Computed values

When a B atom (bonded to 3 F, and to O of the surface) of intact adsorbed BF3 on bare monoclinic HfO2(-111) (coverage 0.76 per nm²) is calculated with r²SCAN ΔSCF on r²SCAN+rVV10 geometries (remark: its lab check passed, but had no case like this), the B 1s core ionization energy (relative to the vacuum level of the surface with no adsorbate, calibrated using one experimental peak) is 199.25 eV.